a single Nb adatom on bare Si(100), with buckled dimers (p(2×2)); r2SCAN+rVV10; distance to the nearest Si atom (at its lowest site): 2.45 Å; height above the clean surface's outermost atom (at its lowest site): 0.40 Å; Bader charge (at its lowest site): 0.90 e; magnitude of its Hirshfeld spin moment (at its lowest site): 0.80 μB